r2SCAN on r2SCAN+rVV10 geometries gives a surface Ge atom (bonded to 3 Ge, and to Cl of the adsorbate; 0.6 Å below the adsorbate-free surface's top heavy atom) beside intact adsorbed ZrCl4 on p(2×2) asymmetric-dimer reconstruction of clean Ge(100) (coverage 0.78 × 10¹⁴ cm⁻²) a Bader charge of Ge (ground state) of 0.22 e and a Bader charge of Ge (with the core hole, counting its charge) of -0.01 e.
r2SCAN predicts that P_{Ge}-Va_{Ge} in hexagonal GeO₂ (charge -3, atom: Ge with 5 O at 1.80 to 1.90 Å and 1 Ge at 2.68 Å, 1.9 Å from the defect) has a Bader charge of Ge (ground state) of 2.49 e and a change in the Bader charge of Ge (from the perfect crystal) of -0.03 e.